Computed values

Formula; Functional; Remark; Upper-bound log10 k(p→∞) at 200 °C, with k in s⁻¹; Upper-bound log10 k(p→∞) at 300 °C, with k in s⁻¹; Upper-bound log10 k(p→∞) at 400 °C, with k in s⁻¹
gas-phase reaction [Ba(OiPr)2]2 → 2 Ba(OiPr)2; a collision-limit estimate on ωB97M(2)//PBE0-D3(BJ); not checked against measurements; -2.8; 1.4; 4.4